Calculations on solid Er2(C2H12B2N)6 (C2H12B2N has SMILES [BH3-][N+]([BH3-])(C)C) (molecular crystal, space group Pna21, 4 formula units per primitive cell, an ordered model of a disordered crystal) with rev-vdW-DF2 yield an average Er-B bond distance of 2.700 Å, a shortest intermolecular carbon–hydrogen contact distance of 2.66 Å, a shortest intermolecular hydrogen–hydrogen contact distance of 2.13 Å and a shortest intermolecular boron–hydrogen contact distance of 2.95 Å.
With optB86b-vdW on r2SCAN geometries, we obtain for Ca diffusion via vacancies in IrSi (space group Pnma) (replacing silicon, paired with a silicon vacancy, b the shortest and c the longest axis) (remark: not checked against measurements; the whole cell distorts, so it may depend on the cell's size; an upper bound; activation energies built on it missed their lab check) an activation energy for migration in the [010] direction of 2.17 eV, an upper bound on E_m for in-plane migration in (100) of 2.77 eV, an upper-bound activation energy for migration in three dimensions of 2.77 eV and a maximum saddle-point energy of the dopant-moving jumps, with the lowest dopant–vacancy pair as zero of 0.85 eV.
Calculations on a metal with a share of the trapped electrons at interstitial H (charge -1; with two electrons trapped on metals) in amorphous 1:3:6 indium-gallium-zinc oxide with r2SCAN ΔSCF (remark: not checked against measurements; a learned potential made the glass; some sites may ionize in a larger cell; some sites include a lasting rearrangement of the glass; most sites are probably less stable than at charge +1) yield a 1σ spread of the Ga 2p core-level binding-energy shift over 11 sites where that atom is Ga of 0.20 eV.
With PBEsol on HSE06 geometries, we obtain for the Liᵢ–Mn_Ga complex in wurtzite GaN (space group P6₃mc) (charge +1, spin 2, about C1 symmetry, nucleus: Ga with 4 N at 1.93 to 1.96 Å, 3.01 Å from the atom with the most spin) (remark: the isotropic part lacks core polarization) a ⁶⁹Ga isotropic hyperfine coupling of 17.6 MHz and a ⁶⁹Ga anisotropic hyperfine parameter b (A∥ = a + 2b) of 1.25 MHz.
With r2SCAN+rVV10 on rescaled rev-vdW-DF2 geometries, we obtain for substitutional Mg on one Al site 2.9 Å below the Al-terminated NiAl(100) surface (remark: the same calculation in rev-vdW-DF2 missed its lab check on pure metals) an energy change on moving the impurity to this site from an equivalent site 5.7 Å below the surface of -0.21 eV.
With hybrid DFT (HSE06), we obtain for Mg on In's site next to Mg on In's site in bixbyite In2O3 (space group Ia-3) (charge -1, spin 1/2, on the In site with 6 O at a mean 2.18 Å and the In site with 6 O at a mean 2.19 Å, about C1 symmetry, nucleus: Mg with 6 O at 2.10 to 2.18 Å, part of the defect, 2.1 Å from the atom with the most spin) (remark: this charge is never the stable one; the isotropic part lacks core polarization) an isotropic HFCC of magnesium-25 of 3.44 MHz and an anisotropic ²⁵Mg hyperfine coupling constant b (A∥ = a + 2b) of -0.25 MHz.
With hybrid DFT (HSE06), we obtain for Ti on Al's site next to Zr on Al's site in wurtzite AlN (space group P63mc) (charge +1, spin 1/2, about Cs symmetry, nucleus: N with 2 Al at 1.87 Å, 1 Zr at 2.03 Å and 1 Ti at 2.07 Å, 2.07 Å from the atom with the most spin) a smallest-magnitude principal value of the ¹⁴N hyperfine tensor of -0.19 MHz, a ¹⁴N HFC principal value A_ii (second largest in magnitude) of -4.97 MHz, a ¹⁴N hyperfine A-tensor eigenvalue with the largest absolute value of -5.54 MHz and a core spin-polarisation contribution to the ¹⁴N Fermi contact term of -0.28 MHz.
With transition-state theory on r2SCAN+rVV10 with PBEsol's prefactor, we obtain for a Sb adatom on Zr(0001) (remark: this method missed its lab check on barriers; the slab's magnetism may be an artefact) a hop frequency per pathway in the easiest direction at 25 °C of 8.7e+10 s⁻¹.
With DFT (r2SCAN), we obtain for diffusion of the Cu vacancy along the Σ5 (310)[001] symmetric tilt grain boundary in θ-CuAl2 (remark: not checked against measurements) a defect segregation energy with respect to bulk CuAl₂ (negative = bound) of -0.25 eV.
Calculations on a random distribution of zirconium vacancies in AlZr₃ (space group Pm3̄m) (c = 5.8/100 per lattice site, or 8% relative to Zr sites only) with LDA on PBEsol geometries yield a density of states at the Fermi level of 0.81 states/(eV atom).
With r2SCAN ΔSCF on r2SCAN+rVV10 geometries, we obtain for a C atom (bonded to H and 2 C; one of 4 alike) of intact adsorbed benzotriazole on amorphous Al₂O₃ surface at a coverage of 7.2 OH per nm² (surface concentration Γ = 0.90 nm⁻²) (remark: not checked against measurements; one small patch, and a learned potential made the glass; the surface is metastable, as it has a lower form) a core-level C 1s binding-energy shift (relative to C bonded to H and 2 C in gaseous benzotriazole, a mean over 4 such atoms) of -0.02 eV, an initial-state part of the C 1s shift (relative to C bonded to H and 2 C in gaseous benzotriazole, a mean over 4 such atoms) of 0.78 eV and a final-state (screening) part of the C 1s shift (relative to C bonded to H and 2 C in gaseous benzotriazole, a mean over 4 such atoms) of -0.80 eV.
Calculations on dissociative electron attachment to gas-phase BH₂(NiPr₂) yielding H⁻ and BH(NiPr₂) with B2GP-PLYP-D3(BJ)//ωB97X-D3(BJ) (remark: not checked against measurements) yield a thermochemical threshold E_th(0 K) of 3.92 eV.
Calculations on the Te_Si–Bi_Si complex in Si-I (charge 0, spin 1/2, about C3v symmetry, nucleus: Si with 4 Si at 2.35 to 2.36 Å, 5.72 Å from the atom with the most spin, mean of 6 alike) with PBEsol on HSE06 geometries (remark: probably depends on the cell's size; the isotropic part lacks core polarization) yield a ²⁹Si isotropic hyperfine coupling constant of -21.3 MHz and a ²⁹Si dipolar hyperfine coupling T (A∥ = a_iso + 2T) of -0.25 MHz.
With DFT (r2SCAN), we obtain for anatase-phase TiO₂ (space group I41/amd) with 3.12% of the Ti atoms replaced by Sb (9.1×10²⁰ cm⁻³) (periodically doped with neutral impurities, r2SCAN cell parameters from before doping) (remark: not checked against measurements) an average relative lattice constant change expected on relaxing the supercell of 0.165 %, a c-axis lattice strain upon cell relaxation of -0.036 %, a basal-plane strain upon cell relaxation of 0.265 %, a (Δa/a)/N_dopant of 1.80 Å³ and a calculated band gap change due to dopant-induced lattice strain alone of -0.018 eV.
Calculations on the reaction Si-C + CH3OH → Si-OCH3 + H-C of one molecule with one Si-C bond in H-free amorphous silicon oxycarbide with 9 at.% C (Si₄₂C₁₀O₆₄ model) (at a single Si–C bond (length 1.97 Å) picked for a low-lying product, the Si attacked having 3 O and 1 C bonded and the C leaving having 4 Si, angled 100°, 110° and 111° to the bond) with transition-state theory on r2SCAN+rVV10 (remark: not checked against measurements; the glass is a bond-switching model; other bonds change too; may be several orders of magnitude too high; the highest of 3 saddles; the H passes by way of another atom; a higher saddle may lie on the way; no tunnelling or back reaction) yield a log10 rate coefficient (s⁻¹, molecule already at the bond, 25 °C) of -13.5 and a log₁₀ k_eff (effective rate per bond in s⁻¹, equilibrium with 1 bar gas, 25 °C) of -13.6.
Calculations on a random distribution of Y on the Al sublattice of Al₃Y (space group P6₃/mmc) (c = 6.2/100 per lattice site, or 8% relative to Al sites only) with DFT (PBEsol) yield a crystal density of 3.82 g/cm3 and a (V − V_perfect)/V_perfect at equal number of lattice sites (uncertainty ≥ 0.5 pp) of 5.1 %.